Pd4LaGe2 (P4_2/mnm); r2SCAN; DOS within ~0.4 eV of E_F: 0.521 states/eV per atom
Al3PAsSb (P1), neutral vacant aluminum site (VAl) (site 1 of 6), 48-atom supercell, referenced to the pure elements; LDA (remark: doubtful: it includes the strain energy of another functional's geometry); defect formation enthalpy ΔH_f: 3.75 eV
RbK2I3 (Immm), Sr substituting for K, 1 in 10; r2SCAN; a-axis lattice constant: 5.080 angstrom; b-axis length: 7.207 angstrom; length of lattice vector c: 15.28 angstrom; avg. dopant–NN distance (6 neighbors): 3.368 angstrom; ΔV_atom/V_atom: -0.114 %
AuTlSb (Pna21); PET-OMat-S (machine-learned potential); formation enthalpy: -0.10 eV atom⁻¹
Cs2Se2O5 (P1), neutral vacant cesium site (VCs) (7-fold site), 27-atom host supercell; EV93; total magnetic moment per cell: 1.004 μ_B; maximum local spin moment: 0.128 μ_B
RhPt3In, (001) film, about 8 Å thick ({110} on the underlying tetragonal axes), with Al for the outermost In; r2SCAN; electron work function: 5.20 eV
In4Sr2Ba3 (P-3m1); PBEsol; bulk modulus B: 24 GPa
MnSbO4 (P2/c); HSE06 (remark: doubtful); theoretical bandgap energy: 2.16 eV
NbOBr2 (P-1), two-dimensional structure, N = 2 layers; HSE12s; theoretical minimum direct energy gap: 2.017 eV
FePtO2 (R-3m), (11-20) surface, 5.6 Å slab; PBEsol (remark: doubtful); electron work function: 4.84 eV
AlGa6La (P4/mmm), mercury replacing gallium (HgGa) (next to 2 Al and 3 Ga), 1 of 24 replaced; r2SCAN; a-axis lattice constant: 4.672 angstrom; length of lattice vector c: 7.383 angstrom; avg. dopant–NN distance (5 neighbors): 2.704 angstrom; ΔV_atom/V_atom: 0.882 %
Ni2PdCo3 (P4/mmm), (110) surface, 5.3 Å slab; HSE06; spin polarisation near the Fermi level: -7.75 %
Hf4GeSi (I422); vdW-DF-cx; DOS within ~0.4 eV of E_F: 0.457 states/eV per atom
Co3Mn (P-6m2); PBEsol (remark: doubtful); longitudinal sound velocity v_l (polycrystalline): 6.692 km s⁻¹; polycrystalline transverse sound velocity: 3.809 km s⁻¹; θ_D from elastic constants: 582.1 K
SnPb3O6 (R-3); HSE06; a-axis lattice constant: 5.904 angstrom; length of lattice vector c: 14.19 angstrom; theoretical density: 9.721 g cm⁻³; ⟨d_NN⟩: 2.176 angstrom; shortest interatomic distance: 2.068 angstrom
InBiSb2Te6 (P1), neutral vacant tellurium site (VTe) (site 6 of 6), 30-atom supercell, referenced to the pure elements; r2SCAN+D3(BJ); defect formation enthalpy ΔH_f: 1.85 eV
ZnNi2Ca2 (Immm), neutral calcium-on-zinc antisite (CaZn), 40-atom host supercell; PBEsol; DOS within ~0.4 eV of E_F: 0.521 states/eV per atom
Cu2MgSr (P6_3/mmc), neutral vacant copper site (VCu), 32-atom supercell, referenced to the pure elements; r2SCAN (remark: doubtful); defect formation enthalpy ΔH_f: 0.48 eV
Ba2ZrTiN4 (P4mm), C substituting for N (next to 1 Zr), 1 in 16; WC; maximum local spin moment: 0.650 μ_B
ordered InP0.875Sb0.125 (R3m), neutral antimony-on-phosphorus antisite (SbP) (site 6 of 7), 48-atom supercell, referenced to the pure elements; r2SCAN; defect formation enthalpy ΔH_f: 0.49 eV
VLaO4 (I4_1/a), (001) surface, 14.8 Å slab; HISS (remark: doubtful: it includes the strain energy of another functional's geometry); surface energy: 0.69 J/m^2
GaNiLa2Si2 (Imm2), (100) surface, 8.3 Å slab; r2SCAN; surface energy: 1.32 J/m^2
CsPbBiCl6 (P312), (11-20) surface, 3.7 Å film; HSE06; ionisation energy: 7.32 eV
GaB4P5 (R3m); optB86b-vdW; DOS within ~0.4 eV of E_F: 0.089 states/eV per atom
ordered HfTa0.5Nb0.5C2 (R-3m), neutral vacant tantalum site (VTa), 32-atom supercell, referenced to the pure elements; r2SCAN+D3(BJ)-ATM+SOC (remark: doubtful: it includes the strain energy of another functional's geometry); defect formation enthalpy ΔH_f: 6.95 eV
Ga6Co5Fe (Immm), (001) surface, 12.0 Å slab; HSE06; theoretical bandgap energy: 0.00 eV
anti-CdI2-type Ti2O (P-3m1), As substituting for Ti, 1 in 18; HSE06; substitutional energy: 1.37 eV
MnMg3N3 (P-3), neutral magnesium self-interstitial (Mg_i), 42-atom supercell, referenced to the pure elements; PBEsol; defect formation enthalpy ΔH_f: 1.73 eV
Zn2SSe (Cm), neutral Se vacancy (site 1 of 3), 36-atom cell, from the pure elements; PBEsol; defect formation enthalpy ΔH_f: 3.40 eV
NiCu2Pt6WMo2 (Amm2); rev-vdW-DF2 (remark: doubtful: it includes the strain energy of another functional's geometry); Mo2WPt6Cu3–Mo2WPt6Ni3 mixing energy (Cmmm endmembers as reference): 7.350 meV atom⁻¹
Ce2Br5 (P2_1/m), (001) surface, 13.4 Å slab; PBEsol; magnetic moment per atom: 0.43 Bohr magnetons per atom
ordered ZnSe0.75Te0.25 (Pmm2), bismuth replacing tellurium (BiTe), 1 of 4 replaced; r2SCAN+D3(BJ) (remark: doubtful: the moment doesn't fit the electron count, so bands are partly filled on this k-mesh); total magnetic moment per cell: 0.778 μ_B; maximum local spin moment: 0.177 μ_B